Calculated properties

Compound; Symmetry; lab value; Functional; Result
CsTaTe3; C2221, No. 20; -; r²SCAN+rVV10; "D_calc 6.51 g cm⁻³; formation energy ΔE_cp relative to the most competing phases -23 meV/atom; atomization energy per atom 4.08 eV/atom; density of states at the Fermi energy 0.25 per eV per atom"
Ba3SrPtHg3; R-3m; -; r²SCAN+rVV10; "D_calc 8.50 g cm⁻³; formation energy ΔE_cp relative to the most competing phases 76 meV/atom; atomization energy per atom 2.71 eV/atom; density of states at the Fermi energy 0.68 per eV per atom"
Ba2TiNbO6; Fm-3m; -; r2SCAN meta-GGA; "D_calc 6.40 g cm⁻³; formation energy ΔE_cp relative to the most competing phases -3 meV/atom; atomization energy per atom 6.50 eV/atom; density of states at the Fermi energy 0.23 per eV per atom"
BaCuScTe3; Cmcm, No. 63; -; r2SCAN meta-GGA; "D_calc 5.88 g cm⁻³; formation energy ΔE_cp relative to the most competing phases -23 meV/atom; atomization energy per atom 4.16 eV/atom"
CaNd3ON3; P4/mmm, No. 123; -; DFT (PBE); "D_calc 6.61 g cm⁻³; formation energy ΔE_cp relative to the most competing phases 34 meV/atom; density of states at the Fermi energy 0.01 per eV per atom"
LiMoBeB2; I-4m2; -; r2SCAN meta-GGA; "D_calc 5.11 g cm⁻³; formation energy ΔE_cp relative to the most competing phases 227 meV/atom; atomization energy per atom 4.78 eV/atom; density of states at the Fermi energy 0.31 per eV per atom"
GaAlI2Cl2; Fmm2, No. 42; -; r2SCAN meta-GGA; "D_calc 3.19 g cm⁻³; formation energy ΔE_cp relative to the most competing phases 46 meV/atom; atomization energy per atom 2.98 eV/atom"
LiIr(SO4)2; C2/m, No. 12; -; DFT (PBEsol); D_calc 4.80 g cm⁻³
lead pyrovanadate; C2/c, No. 15; Pb2V2O7 (chervetite, P21/c): density = 6.31 g/cm³ (measured specific gravity); r²SCAN+rVV10; "D_calc 6.56 g cm⁻³; formation energy ΔE_cp relative to the most competing phases 18 meV/atom; atomization energy per atom 5.48 eV/atom"
Cs2NbO3F; Cm; -; r²SCAN+rVV10; "D_calc 5.55 g cm⁻³; formation energy ΔE_cp relative to the most competing phases 5 meV/atom; atomization energy per atom 5.35 eV/atom"
AcHS; P4/nmm, No. 129; -; r2SCAN meta-GGA; "D_calc 7.09 g cm⁻³; formation energy ΔE_cp relative to the most competing phases 34 meV/atom; atomization energy per atom 4.75 eV/atom"
spinel CuTi2S4; -; -; DFT (PBEsol); "D_calc 3.97 g cm⁻³; density of states at the Fermi energy 0.62 per eV per atom"
PoO(OH)F; P212121, No. 19; -; r²SCAN+rVV10; "D_calc 7.60 g cm⁻³; formation energy ΔE_cp relative to the most competing phases 29 meV/atom; atomization energy per atom 3.72 eV/atom"
BaGeSiH; P4/nmm, No. 129; -; r2SCAN meta-GGA; "D_calc 4.62 g cm⁻³; formation energy ΔE_cp relative to the most competing phases 104 meV/atom; atomization energy per atom 3.60 eV/atom; density of states at the Fermi energy 0.17 per eV per atom"
ZrNb2Os; P42/mmc; -; DFT-LDA; "D_calc 11.37 g cm⁻³; density of states at the Fermi energy 0.90 per eV per atom"
SbSe2; P-3m1, No. 164; -; DFT (PBEsol); "D_calc 6.20 g cm⁻³; density of states at the Fermi energy 0.62 per eV per atom"
Li3AuSn; R3m; -; r²SCAN+rVV10; "D_calc 6.66 g cm⁻³; formation energy ΔE_cp relative to the most competing phases 5 meV/atom; atomization energy per atom 2.91 eV/atom; density of states at the Fermi energy 0.23 per eV per atom"
SrMgTl2; Fm-3m, No. 225; -; r2SCAN meta-GGA; "D_calc 7.63 g cm⁻³; atomization energy per atom 2.24 eV/atom; density of states at the Fermi energy 0.262 per eV per atom"
Li2CaSiO4; Pmn21; -; r2SCAN meta-GGA; "D_calc 2.85 g cm⁻³; formation energy ΔE_cp relative to the most competing phases 10 meV/atom; atomization energy per atom 5.56 eV/atom"
ordered LiGe0.5Si0.5; P4/mmm, No. 123; -; DFT (PBE); "D_calc 3.20 g cm⁻³; formation energy ΔE_cp relative to the most competing phases 55 meV/atom; atomization energy per atom 3.08 eV/atom; density of states at the Fermi energy 0.28 per eV per atom"
Pb2Bi; I4/mmm, No. 139; -; r2SCAN meta-GGA; "D_calc 10.99 g cm⁻³; formation energy ΔE_cp relative to the most competing phases 74 meV/atom; atomization energy per atom 2.56 eV/atom; density of states at the Fermi energy 0.50 per eV per atom"
KCuTe2; I4/mmm, No. 139; -; r²SCAN+rVV10; "D_calc 5.18 g cm⁻³; formation energy ΔE_cp relative to the most competing phases 14 meV/atom; atomization energy per atom 3.08 eV/atom; density of states at the Fermi energy 0.40 per eV per atom"
Hg3GeSeS4; P1; -; r2SCAN meta-GGA; "D_calc 6.36 g cm⁻³; formation energy ΔE_cp relative to the most competing phases 23 meV/atom; atomization energy per atom 2.46 eV/atom"
thortveitite-type indium germanate; -; -; r²SCAN+rVV10; "D_calc 5.71 g cm⁻³; formation energy ΔE_cp relative to the most competing phases 33 meV/atom; atomization energy per atom 4.92 eV/atom"